[r2SCAN] PdSnF6 in I4/m: density ρ = 4.28 g/cc, formation energy ΔEcp relative to the most competing phases = 22 meV per atom, E_coh = 3.78 eV/atom